First-principles data

With PET-OMat-S (machine-learned potential), we obtain for the face-centered cubic Cu(1 1 0) surface (film 19.3 angstroms in thickness) a specific surface energy of 1.70 J/m^2. In experiments on Cu (Fm-3m), the mean surface energy is 1.65 J/m².
With RPBE, we obtain for the ZnLa2P2Te(11-20) surface in P-6m2 (film 6.9 angstroms in thickness) (remark: doubtful: it includes the strain energy of another functional's geometry) a specific surface energy of 0.60 J/m^2.
With r2SCAN+rVV10, we obtain for the (100) surface of InGaS3 in C2/m (8.0 Å film) (remark: doubtful: it includes the strain energy of another functional's geometry) a specific surface energy of 0.46 J/m^2.
With vdW-DF-cx, we obtain for the TaNb2CN2(0 1 0) surface in Immm (film 8.8 angstroms in thickness) (remark: doubtful: it includes the strain energy of another functional's geometry) a specific surface energy of 1.66 J/m^2.
With AM05, we obtain for the LaCu2(10-11) surface in P6/mmm (film 5.3 angstroms in thickness) (remark: doubtful: it includes the strain energy of another functional's geometry) a specific surface energy of 1.08 J/m^2.
Calculations on the In4O3Te3(0 1 0) surface in Cm (film 4.2 angstroms in thickness) with DFT-r2SCAN (remark: doubtful: it includes the strain energy of another functional's geometry) yield a specific surface energy of 0.29 J/m^2.
Calculations on the VMoN2(10-10) surface in P-3m1 (film 4.9 angstroms in thickness) with PET-OMat-S (machine-learned potential) yield a specific surface energy of 1.80 J/m^2.
With SCAN, we obtain for the MoSn2(0001) surface in P6222 (film 7.4 angstroms in thickness) (remark: doubtful: it includes the strain energy of another functional's geometry) a specific surface energy of 1.17 J/m^2.